HSE06 on r2SCAN geometries predicts that an O atom (bonded to 3 Ga; to 1 In and 3 Ga without the defect; 3.65 Å from the defect) at interstitial H (charge -1; as H on metal; nearest metals Zn at 1.6 Å, In at 2.1 Å, Zn at 2.1 Å, Ga at 3.0 Å and In at 3.2 Å) in amorphous InGaZnO4 of low density (4.75 g/cm³) (remark: such values missed their lab check; a learned potential made the glass; usually not the lowest form at this charge) has an electric quadrupole coupling constant C_Q of the O-17 nucleus of 5.04 MHz. r2SCAN meta-GGA predicts that an O atom (bonded to 2 In and 1 Ga at 1.88 to 2.13 Å) in amorphous In-Ga-Zn oxide (In:Ga:Zn = 4:1:1) (defect-free, quenched sample 1) (remark: such values missed their lab check; a learned potential made the glass) has an electric quadrupole coupling constant C_Q of the O-17 nucleus of 4.54 MHz and an EFG asymmetry parameter η of 0.18. LAK on r2SCAN geometries gives an O atom (bonded to 3 Ga at 1.86 to 1.89 Å) in amorphous In-Ga-Zn-O (In:Ga:Zn = 1:3:2) (pristine structure from quench run 5) (remark: such values missed their lab check; a learned potential made the glass) an electric quadrupole coupling constant C_Q of the O-17 nucleus of 5.76 MHz. LAK on r2SCAN geometries gives an O atom (bonded to 2 In and 1 Zn; 3.27 Å from the defect) at an O vacancy holding two H (charge 0; as two H on metals; the missing O was bonded to 1 In, 1 Ga and 1 Zn; nearest metals Ga at 2.2 Å, Zn at 2.2 Å, In at 2.3 Å, Zn at 3.3 Å and Zn at 3.5 Å) in amorphous In-Ga-Zn-O (In:Ga:Zn = 1:3:6) (remark: such values missed their lab check; a learned potential made the glass) an electric quadrupole coupling constant C_Q of the O-17 nucleus of 3.98 MHz.